Computed values

At the HISS level, C_O near the a-SiO<sub>2</sub>/a-InGaZnO<sub>4</sub> interface (model 2) (3.4 Å into the a-InGaZnO<sub>4</sub> from interface 2) (remark: one site in one model; the glass itself may hold the carrier; includes a wider rearrangement of the stack; its depth differs with its charge; the same calculation in HSE06 missed its lab check) shows a (+4/-2) charge transition level above the VBM of amorphous InGaZnO<sub>4</sub> of 3.36 eV.